| Crystal | Symmetry | Functional | Remark | Result |
|---|---|---|---|---|
| LiNiSb | P4/nmm | r2SCAN meta-GGA | - | mean atomic volume 17.0 A^3/atom |
| Ru2AuAl3 | P4/mmm | r2SCAN, for the best-conducting or the mean polarisation | above a zero of ε1 at 1.77 eV that is too damped to count | lowest plasmon energy (best-conducting or mean polarization) 22.13 eV |